Simulation summary

When the reaction Ru(acac)2(CO)2* → Ru(acac)(CO)2* + acac* on Ru(10-15) precovered with 1.2 acac per nm² (1.69 nm² cell, acac: acetylacetonate) is calculated with rev-vdW-DF2 (remark: this method missed its lab check on clean surfaces' barriers; the clean surface was searched harder than the layer; DFT didn't follow the whole path; it binds differently on the clean surface; the clean surface's value is doubtful), the transition-state destabilisation relative to the clean surface, both energies referenced to the gas (positive = less stable) is 1.01 eV.
We ran RPBE//rev-vdW-DF2 on the reaction Pt(CH3)3(Cp)* → Pt(CH2)(CH3)2(Cp)* + H* on Si-terminated PtSi(011) (axes b < a < c) precovered with 3.8 CH3 per nm² (slab cell with a surface area of 1.58 nm²) (remark: it binds differently on the clean surface) and found that its transition-state destabilisation relative to the clean surface, both energies referenced to the gas (positive = less stable) is 0.52 eV.
We ran optB88-vdW//rev-vdW-DF2 on HCl* → Cl* + H* on CoAl(110) (Al/Co-terminated) with 7.7 Cl/nm² preadsorbed (slab cell with a surface area of 0.91 nm²) (remark: the same calculation in rev-vdW-DF2 missed its lab check on clean surfaces' barriers; the saddle is mainly another motion than the bond's breaking; the clean surface's value is doubtful) and found that its transition-state destabilisation relative to the clean surface, both energies referenced to the gas (positive = less stable) is 0.26 eV.
We ran optB88-vdW//rev-vdW-DF2 on the reaction Cu(P(CH3)3)(acac)* → Cu(acac)* + P(CH3)3* on Al-terminated θ-CuAl2(001) precovered with 5.5 CH3 per nm² (1.83 nm² cell, acac: acetylacetonate) (remark: the same calculation in rev-vdW-DF2 missed its lab check on clean surfaces' barriers; the saddle has no imaginary mode on a rigid slab; the surface itself rearranges; the layer rearranges into a higher form than its reference, and a lower one may exist; the clean surface was searched harder than the layer; the clean surface's value is doubtful; further bonds break past the saddle) and found that its transition-state destabilisation relative to the clean surface, both energies referenced to the gas (positive = less stable) is 1.77 eV.
When the reaction H2O* + O* → 2 OH* on Si-terminated Mo3Si(110) precovered with 11.8 O per nm² (slab cell with a surface area of 1.35 nm²) is calculated with r2SCAN+rVV10//rev-vdW-DF2 (remark: the same calculation in rev-vdW-DF2 missed its lab check on clean surfaces' barriers; the layer has a lower arrangement that the search missed; the surface itself rearranges; the layer rearranges into a higher form than its reference, and a lower one may exist; the top lies below the separated reactants or products), the transition-state destabilisation relative to the clean surface, both energies referenced to the gas (positive = less stable) is -0.49 eV.
When the Langmuir–Hinshelwood step NH3* + Cl* → NH2* + HCl* on the (111) surface of Ir precovered with 7.8 Cl per nm² (slab cell with a surface area of 1.03 nm²) is calculated with optB88-vdW//rev-vdW-DF2 (remark: the same calculation in rev-vdW-DF2 missed its lab check on clean surfaces' barriers; the barrier may be too high, as the path starts above the reactants' lowest state; the layer rearranges into a higher form than its reference, and a lower one may exist; the search may have missed a lower arrangement of the layer; it binds differently on the clean surface), the transition-state destabilisation relative to the clean surface, both energies referenced to the gas (positive = less stable) is 0.37 eV.
We ran optB88-vdW//rev-vdW-DF2 on the reaction Si2Cl6* → SiCl2SiCl3* + Cl* on Ni-terminated δ-Ni2Si(100) (axes b < a < c) precovered with 3.8 Cl per nm² (slab cell with a surface area of 1.05 nm²) (remark: the same calculation in rev-vdW-DF2 missed its lab check on clean surfaces' barriers; the layer rearranges into a higher form than its reference, and a lower one may exist; DFT didn't follow the whole path; the clean surface's value is doubtful) and found that its transition-state destabilisation relative to the clean surface, both energies referenced to the gas (positive = less stable) is 0.07 eV.
We ran optB88-vdW//rev-vdW-DF2 on bond cleavage in CH3CH2OH* to yield CH3CHOH* and H* on Mo(110) with an acetylacetonate adlayer of 2.3 ligands nm⁻² (1.75 nm² cell, acac: acetylacetonate) (remark: the same calculation in rev-vdW-DF2 missed its lab check on clean surfaces' barriers; the layer has a lower arrangement that the search missed; the clean surface's cell may differ in width) and found that its transition-state destabilisation relative to the clean surface, both energies referenced to the gas (positive = less stable) is 0.46 eV.